First-principles data

crystal & case & theory & remark & reactive adsorption energy from the gas (negative if exothermic) [eV] \\
\hline
acetylacetone (enol) adsorbed on β-Si3N4(10-10) with 4.5 NH2 and 4.5 NH per nm² & coverage 0.76 per nm², reacted: split into C5H7O2 (unbound) and H (on N), 1 O-H bond opened & ωB97M-V//r2SCAN+rVV10 & not checked against measurements; other products may be lower & -1.10 \\